DFT results

[r2SCAN+rVV10] otherwise H-terminated Si(001)-(2×1), reaction PH2* + H* → PH* + H2(g) (elimination from an adsorbed fragment; the group's H leaves with the other site's H, and its P atom bonds to that site) at the two atoms of one dimer (Si-PH2 and Si-H), surface supercell of 2.36 nm²: d(H–H) at the TS (bond formed) = 0.78 Å, d(P–Si) at the TS (bond formed) = 3.94 Å, TS bond length of the P–H bond that is cleaved = 2.36 Å, TS bond length of the Si–H bond that is cleaved = 2.41 Å, lower limit of the transition-state imaginary frequency = 345 cm⁻¹
[r2SCAN+rVV10] Si0.5Ge0.5(100)-(2×1), with one H on each dimer atom, reaction Ge-H* + GeH4 → Ge-GeH3* + H2, 1.22 nm² cell (remark: one random arrangement of the alloy): H-H separation at the saddle point (bond formed in the reaction) = 0.81 Å, Ge-Ge separation at the saddle point (bond formed in the reaction) = 3.78 Å, Ge-H interatomic distance at the TS geometry (shorter of two bonds broken in the reaction) = 2.08 Å, germanium–hydrogen distance in the transition state for the longer of the two such bonds broken in the reaction = 2.28 Å, TS imaginary frequency (lower bound) = 389 cm⁻¹, zero-point energy correction to the transition-state energy relative to the separated reactants = 0.00 eV